First-principles data

Compound & Symmetry & Case & Theory & Remark & Result & observed \\
\hline
InGaZnO4 & P2/m & Hf on In's site next to Li on Zn's site, with its cations ordered, in its lowest form at each charge & HSEsol & not checked against measurements & (+1/0) charge transition level above the VBM 0.16 eV; shift per unit pressure of the (+1/0) defect level measured from the valence band edge, E$_T$ − E$_V$ -17 meV/GPa; pressure coefficient of the (+1/0) transition level relative to the conduction band, as depth below the CBM 39 meV/GPa & - \\
CuAu-type GaInAs$_2$ & - & pair made of a missing Ga atom and Si substituting for In, ordered alloy, ground-state structure in each charge state & HSE06 & not checked against measurements & (−1/−2) charge transition level above the VBM 0.38 eV; shift per unit pressure of the (-1/-2) defect level measured from the valence band edge, E$_T$ − E$_V$ -10 meV/GPa; pressure coefficient of the (-1/-2) transition level relative to the conduction band, as depth below the CBM 114 meV/GPa & - \\
Si & - & interstitial Nb, M$_{tot}$ = 2 μ_B at q = +1, M$_{tot}$ = 1 μ_B at q = 0 & HISS & this method missed its lab check & (+1/0) charge transition level above the VBM 0.85 eV; (+1/0) charge transition level below the CBM 0.57 eV & Si (Fd-3m): defect level above the valence band = 0.62 eV (for Nb, donor, interstitial), defect level below the conduction band = 0.62 eV (single crystal, for Nb, donor, interstitial, DLTS) \\
an extra Ca atom in amorphous SiBCN with 8% H & - & mean over cells' lowest sites & r2SCAN+rVV10 on r2SCAN geometries & not checked against measurements; the glass is a bond-switching model; the guest binds to a flaw of the glass in some cells; a charge between them is left out, as it didn't stay on the guest & (+2/0) charge transition level above the VBM 0.35 eV & - \\
In$_4$AsP$_3$ & P$\bar{4}$3m & Si substituting for P, alloy with an ordered atomic arrangement & G0W0 from r2SCAN + r2SCAN+rVV10 relaxation energies & not converged with the cell's size; not checked against measurements & (0/−1) charge transition level above the VBM 0.07 eV & - \\
Ge & - & substitutional H atom & HSE06 & an unsure finite-size correction; a charge may not be stable; spin-orbit coupling matters here, and is left out; may be too deep; this method missed its lab check & (−2/−3) charge transition level above the VBM 0.58 eV; (−2/−3) charge transition level below the CBM 0.18 eV & - \\
zincblende BN & - & interstitial Al & r2SCAN with HSE06 band edges & a lower state may be missing; the guest may have taken a host atom's site; not converged with the cell's size; the host's gap may be too narrow & (0/−1) charge transition level above the VBM 4.87 eV; (0/−1) charge transition level below the CBM 0.92 eV & - \\
monoclinic HfO2 & P21/c & Ni on Hf's site, net spin 1 μB at charge +1 and 2 μB at charge 0 & DD-r2SCAN & the same atoms are lower as another defect; the spin is unsure & (+1/0) charge transition level above the VBM 0.79 eV; (+1/0) charge transition level below the CBM 5.79 eV & - \\
monoclinic ZrO2 & P21/c & interstitial F & r2SCAN with HSE06 band edges & a lower state may be missing; the guest may have taken a host atom's site; the host's gap may be too narrow; the carriers probably lie mostly on the host's atoms & (+3/+1) charge transition level above the VBM 0.70 eV; (+3/+1) charge transition level below the CBM 4.51 eV; (+1/−1) charge transition level above the VBM 1.74 eV; (+1/−1) charge transition level below the CBM 3.47 eV & - \\
V on W (substitutional) in a freestanding 2H-WSe$_2$ monolayer & - & - & r2SCAN+rVV10 & such values missed their lab check & (+1/0) charge transition level above the VBM -0.25 eV; (+1/0) charge transition level below the CBM 1.96 eV; (+1/0) charge transition level relative to the vacuum level -5.60 eV; (0/−1) charge transition level above the VBM 0.50 eV; (0/−1) charge transition level below the CBM 1.20 eV; (0/-1) charge transition level relative to the vacuum level -4.85 eV & - \\
monoclinic As$_2$Se$_3$ & - & Ge substituting for Se, occupying 4e with 2 As neighbours at an average 2.43 Å & r2SCAN+rVV10 with HSE06 band edges & - & (+2/0) charge transition level above the VBM 0.50 eV; (+2/0) charge transition level below the CBM 1.49 eV; (0/−1) charge transition level above the VBM 1.14 eV; (0/−1) charge transition level below the CBM 0.86 eV; (−1/−2) charge transition level above the VBM 1.40 eV; (−1/−2) charge transition level below the CBM 0.60 eV & - \\
C on S's site in free-standing monolayer 1T-ZrS2 & - & - & r2SCAN+rVV10 with spin–orbit coupling & the same atoms are lower as another defect; one charge is never the lowest in HSE06 (negative U); such values missed their lab check & (+1/0) charge transition level above the VBM 0.57 eV; (+1/0) charge transition level below the CBM 0.93 eV; (+1/0) charge transition level relative to the vacuum level -6.19 eV; (0/−1) charge transition level above the VBM 1.05 eV; (0/−1) charge transition level below the CBM 0.45 eV; (0/-1) charge transition level relative to the vacuum level -5.71 eV & - \\
HfZrO4 & Cmmm & interstitial Ta & G0W0 from r2SCAN + r2SCAN relaxation energies & a lower state may be missing; spin-orbit coupling matters here, and is left out; less sure for a partly filled d or f shell; the carriers may be the host's own; a charge may not be stable; the host's gap may be too narrow; not converged with the cell's size; not checked against measurements & (−1/−2) charge transition level above the VBM 5.07 eV; (−2/−3) charge transition level above the VBM 5.19 eV & - \\
zincblende SiGe & - & Pt substituting for Si, ordered-alloy cell, N↑ − N↓ equivalent to 1 μB with defect charge -1 and 0 μB with defect charge -2 & r²SCAN & the same atoms are lower as another defect; the spin is unsure; one charge would lose its carrier to a band; this method missed its lab check & (−1/−2) charge transition level above the VBM 0.90 eV; (−1/−2) charge transition level below the CBM -0.13 eV & - \\
beta-Si$_3$N$_4$ & - & interstitial Ti, M$_{tot}$ = 3 μ_B at q = +1, M$_{tot}$ = 2 μ_B at q = 0 & HISS & one charge is never the lowest (negative U); this method missed its lab check & (+1/0) charge transition level above the VBM 5.94 eV; (+1/0) charge transition level below the CBM 0.69 eV & - \\
3C-SiC & F-43m & Ga on C's site & r2SCAN with HSE06 band edges & this method missed its lab check & (+2/+1) charge transition level above the VBM 0.86 eV; (+2/+1) charge transition level below the CBM 1.36 eV; (+1/0) charge transition level above the VBM 1.31 eV; (+1/0) charge transition level below the CBM 0.91 eV; (0/−1) charge transition level above the VBM 1.79 eV; (0/−1) charge transition level below the CBM 0.43 eV & SiC (3C, F-43m): defect level above the valence band = 0.34 eV (for Ga, acceptor) \\
macedonite (TiPbO$_3$) & - & interstitial Cr & DD-RSH-CAM & a lower state may be missing; less sure for a partly filled d or f shell; a less sure level; this method missed its lab check & (+1/0) charge transition level above the VBM 3.36 eV; (+1/0) charge transition level below the CBM 0.52 eV & - \\
N on O's site in amorphous In-Zn oxide (In:Zn = 1:2) & - & at an O site originally bonded to Zn at 1.88 Å, Zn at 1.92 Å, Zn at 1.94 Å, Zn at 2.12 Å & HSE06 & a learned potential made the glass; not checked against measurements, and a related check on crystals missed; one site in one model & (+1/−1) charge transition level above the VBM 1.59 eV & - \\
cubic Y$_2$O$_3$ & - & interstitial P & DD-RSH-CAM & a lower state may be missing; an unsure finite-size correction; the host's gap may be too wide; this method missed its lab check & (+5/+3) charge transition level above the VBM 3.63 eV; (+5/+3) charge transition level below the CBM 3.45 eV & - \\
free-standing 2H-MoTe$_2$ monolayer with Ga at the Te site & - & - & r2SCAN+rVV10 with spin–orbit coupling & such values missed their lab check & (+1/0) charge transition level above the VBM -0.27 eV; (+1/0) charge transition level below the CBM 1.31 eV; (+1/0) charge transition level relative to the vacuum level -5.21 eV; (0/−1) charge transition level above the VBM 0.44 eV; (0/−1) charge transition level below the CBM 0.60 eV; (0/-1) charge transition level relative to the vacuum level -4.51 eV & - \\
an extra Al atom in phosphosilicate glass with one P to eight Si & - & mean over cells' lowest sites & r2SCAN+rVV10 on r2SCAN geometries & not checked against measurements; the glass is a bond-switching model; charge or spin leaves the guest in some cells & (+1/0) charge transition level above the VBM 3.16 eV & - \\
LiNbO3-type TaLiO$_3$ & - & Mo substituting for Li & HSE06 & less sure for a partly filled d or f shell; the host's gap is unsure & (+4/+3) charge transition level above the VBM 2.73 eV; (+4/+3) charge transition level below the CBM 2.75 eV; (+3/+2) charge transition level above the VBM 3.09 eV; (+3/+2) charge transition level below the CBM 2.40 eV; (+2/+1) charge transition level above the VBM 4.33 eV; (+2/+1) charge transition level below the CBM 1.16 eV & - \\
Dy$_2$O$_3$ & Ia$\bar{3}$ & interstitial F & r2SCAN with HSE06 band edges + a polaron self-interaction correction & a lower state may be missing; the host's gap may be too narrow; 4f levels left out & (0/−1) charge transition level above the VBM 0.95 eV; (0/−1) charge transition level below the CBM 4.50 eV & - \\
zincblende AlP & - & H substituting for P & DD-RSH-CAM & - & (+2/0) charge transition level above the VBM 1.31 eV; (+2/0) charge transition level below the CBM 1.18 eV; (0/−1) charge transition level above the VBM 2.32 eV; (0/−1) charge transition level below the CBM 0.17 eV & - \\
interstitial Ru in amorphous ZrO$_2$ & - & mean over the most stable site of each cell & PBEsol on r2SCAN geometries & not checked against measurements; a learned potential made the glass; this method may prefer other sites & (0/−1) charge transition level above the VBM 3.41 eV & - \\
Ti interstitial inside the layer of free-standing monolayer 1T-HfS$_2$ & - & - & r2SCAN+rVV10 & the same atoms are lower as another defect; such values missed their lab check & (+2/+1) charge transition level above the VBM 0.87 eV; (+2/+1) charge transition level below the CBM 0.76 eV; (+2/+1) charge transition level relative to the vacuum level -5.84 eV & - \\
Al$_7$GaN$_8$ & Cm & interstitial Fe, alloy with an ordered atomic arrangement & r2SCAN with HSE06 band edges & a lower state may be missing; less sure for a partly filled d or f shell; an unsure finite-size correction; the host's gap may be too narrow & (+3/+2) charge transition level above the VBM 0.48 eV; (+3/+2) charge transition level below the CBM 4.75 eV & - \\
InP & - & Ga substituting for P, M$_{tot}$ = 3 μ_B at q = +1, M$_{tot}$ = 2 μ_B at q = 0 & r²SCAN & the same atoms are lower as another defect; the spin is unsure; this method missed its lab check & (+1/0) charge transition level above the VBM 0.22 eV; (+1/0) charge transition level below the CBM 0.81 eV & - \\
corundum (Al$_2$O$_3$) & - & Be substituting for Al, most stable geometry for each charge state & DD-r2SCAN & not checked against measurements & (0/−1) charge transition level above the VBM 2.24 eV; shift per unit pressure of the (0/-1) defect level measured from the valence band edge, E$_T$ − E$_V$ -5 meV/GPa; pressure coefficient of the (0/-1) transition level relative to the conduction band, as depth below the CBM 55 meV/GPa & - \\
interstitial Cu in amorphous ZnSnO$_3$ & - & mean over the most stable site of each cell & HSE06 on r2SCAN geometries & not checked against measurements; a learned potential made the glass; charge or spin leaves the guest in some cells; an electronic state is unsure; a charge between them is left out, as it didn't stay on the guest & (+1/−1) charge transition level above the VBM 2.34 eV & - \\
Cu interstitial in a-SiOCN with 11% H & - & mean over the most stable site of each cell & HSE06 on r2SCAN geometries & not checked against measurements; the glass is a bond-switching model & (+2/+1) charge transition level above the VBM 0.18 eV; (+1/−1) charge transition level above the VBM 3.13 eV & - \\
AlN & - & Zr substituting for Al, most stable geometry for each charge state & HSE06 & not checked against measurements & (0/−1) charge transition level above the VBM 5.22 eV; shift per unit pressure of the (0/-1) defect level measured from the valence band edge, E$_T$ − E$_V$ 9 meV/GPa; pressure coefficient of the (0/-1) transition level relative to the conduction band, as depth below the CBM 35 meV/GPa & - \\